Calculated properties

formula, case, method, remark, energy of attraction between the defect and the domain wall (negative if they repel) [eV]
Y_Hf–V_O pair at the 180° domain wall lying in the (010) plane of the polar o-phase (Pca2₁) of Hf0.5Zr0.5O2, "with the tetragonal pattern reversed and the polar layers in register, which is locally Pbca, cations ordered in planes that alternate along c, charge +1, defect at (0, 0, 0) and (0.25, -0.25, -0.25) of the non-polar parent's cell, 3-fold O site, one defect per 53 Å² of wall", PBEsol on r2SCAN+rVV10 geometries, "not checked against measurements; the defect partly reverses its neighbours; the defect changes its form as the wall passes; a layer can be half reversed, so the wall's places are only nominal; the defect's form is only metastable; uncorrected for its images' field, which can attract the wall", -0.052